Computed values

Compound & Symmetry & System & Functional & Remark & Result \\
\hline
clausthalite (PbSe) & - & substitutional Bi on the Se site & DD-RSH-CAM & this method missed its lab check & highest stable charge state 0.00 e; minimum stable charge q_min -1 e \\
3C-SiC & F-43m, #216 & substitutional Co on the Si site, 3C polytype, charge -2, spin 3/2, about Td symmetry, nucleus: Si with 4 C at 1.82 to 1.90 Å, 3.07 Å from the atom with the most spin, mean of 12 alike & DD-PBE0 on HSE06 geometries & the isotropic part lacks core polarization & isotropic HFCC of ²⁹Si -2.17 MHz; anisotropic ²⁹Si hyperfine constant b (A∥ = a + 2b) -0.28 MHz \\
amorphous HfO2 with 6.7 OH per nm² & - & F atom (bonded to C, and to Hf of the surface) of intact adsorbed CH3F, coverage 0.84 per nm² & r2SCAN+rVV10 & one small patch, and a learned potential made the glass & d(F–C) 1.42 Å; length of the F-Hf bond to the substrate 2.42 Å; vertical offset Δz from the highest non-H atom of the pre-adsorption surface -1.3 Å \\
amorphous In-Ga-Zn oxide (In:Ga:Zn = 2:1:2) & - & Zn atom (bonded to 4 O at 1.92 to 2.13 Å), defect-free, quenched sample 7 & r2SCAN with semicore states & such values missed their lab check; a learned potential made the glass & ⁶⁷Zn quadrupole coupling constant (C_Q) 27.3 MHz \\
BH2 on acac-precovered Mo(321) (1.8 acac/nm²) & - & 1.67 nm² cell, acac: acetylacetonate & rev-vdW-DF2 & this method missed its lab check on clean surfaces; the layer has a lower arrangement that the search missed; the clean surface's cell may differ in width & adsorption energy penalty vs. the clean surface (positive = weaker binding) -0.04 eV \\
gas-phase oxygen atom transfer reaction Rh(CH2CHCH2)(CO)2 + N2O → RhO(CH2CHCH2)(CO)2 + N2 & - & - & PBE0-D3(BJ)//ωB97X-D3(BJ) & the same calculation in ωB97M-V missed its lab check on activation energies; part of the path wasn't followed, so the barrier may be higher; a far lower saddle may exist & ΔH‡ (298 K, singlet path, vs. separated reactants) 199.6 kJ mol⁻¹ \\
the reaction Al(N(CH3)2)3* → Al(N(CH3)2)2* + N(CH3)2* on Al/Cu-terminated η2-CuAl(001) (axes b < c < a) & - & - & RPBE//rev-vdW-DF2 & this method puts whole depositions too far uphill & reaction energy at infinite separation of the adsorbed species -0.16 eV \\
indium zinc oxide (amorphous, 2 In per 1 Zn) & - & O atom (bonded to 2 In and 2 Zn at 1.93 to 2.30 Å), pristine structure from quench run 8 & r2SCAN with semicore states & such values missed their lab check; a learned potential made the glass; the sign means little, as η is near 1 & electric quadrupole coupling constant C_Q of the O-17 nucleus 2.62 MHz \\